{"compound": "CaMnTiP3O12", "space_group": "#9", "method": "r2SCAN+U shifted to the HSE06 gap", "refractive index at 589 nm (at 5° from a)": 1.82, "refractive index at 589 nm (along b)": 1.86, "refractive index at 589 nm (nearly perpendicular to the ab plane)": 1.87}
{"compound": "MgInGa6", "space_group": "Pmm2", "method": "DFT-r2SCAN", "electrons per atom (filled shells, In 5s)": 1.2, "band centre from the Fermi level (filled shells, In 5s) [eV]": -4.48, "electrons per atom (filled shells, In 5p)": 1.7, "band centre from the Fermi level (filled shells, In 5p) [eV]": -4.01, "electrons per atom (filled shells, Ga 4s)": 1.2, "band centre from the Fermi level (filled shells, Ga 4s) [eV]": -5.88}
{"compound": "ZnFe2MoN", "space_group": "#123", "method": "DFT-r2SCAN", "states at the Fermi level [per eV per atom]": 0.53}
{"compound": "ZrCr2Sr3O9", "space_group": "#5", "method": "r2SCAN+U shifted to the HSE06 gap", "refractive index at long wavelengths": 2.30, "electronic permittivity": 5.28, "refractive index at 589 nm": 2.52, "birefringence at long wavelengths": 0.259, "birefringence at 589 nm": 0.519, "onset of direct absorption at 1 per μm [eV]": 2.66}
{"compound": "La2Pu2O7", "space_group": "Fd-3m", "method": "DFT-r2SCAN", "energy above hull [meV/atom]": 19, "cohesive energy [eV/atom]": 6.72, "density [g/cm³]": 8.44, "formation energy with spin-orbit coupling [eV/atom]": -3.637}
{"compound": "Bi2Sc5As", "space_group": "#62", "method": "DFT-r2SCAN", "mean Bader basin volume (Sc) [Å³]": 14.4, "mean Bader basin volume (Bi) [Å³]": 39.2, "mean Bader basin volume (As) [Å³]": 33.2}
{"compound": "ZnNi5", "space_group": "#59", "method": "DFT-r2SCAN", "resistivity times mean free path along worst axis [×10⁻¹⁶ Ω m²]": 10.9, "spin polarisation of current [%]": 59}
{"compound": "Nb2Se3", "space_group": "P3m1", "method": "r2SCAN+rVV10", "nearest neighbours (Nb–Se) [Å]": 2.59}
{"compound": "In2Ag2Sc2La", "space_group": "#166", "method": "DFT-r2SCAN", "elastic constant (C11) [GPa]": 140, "elastic constant (C12) [GPa]": 42.8, "elastic constant (C13) [GPa]": 27.9, "elastic constant (C33) [GPa]": 94.8, "elastic constant (C44) [GPa]": 25.2, "elastic constant (C14) [GPa]": 16.7}
{"compound": "C11H22N2S4", "space_group": "#4", "method": "r2SCAN+rVV10 shifted to the HSE06 gap", "refractive index at long wavelengths": 1.79, "electronic permittivity": 3.19, "refractive index at 589 nm": 1.83, "birefringence at long wavelengths": 0.224, "birefringence at 589 nm": 0.261, "Abbe number": 23}
{"compound": "Zn6CuZr2", "space_group": "#164", "method": "DFT-r2SCAN", "elastic constant (C11) [GPa]": 169, "elastic constant (C12) [GPa]": 79.3, "elastic constant (C13) [GPa]": 96.2, "elastic constant (C33) [GPa]": 134, "elastic constant (C44) [GPa]": 41.6, "elastic constant (C14) [GPa]": 30.4}
{"compound": "Ga2Ni4Ba3", "space_group": "#12", "method": "DFT-r2SCAN", "colour CIELAB (L*)": 77, "colour CIELAB (a*)": 1, "colour CIELAB (b*)": 1, "colour CIELAB (C*)": 1}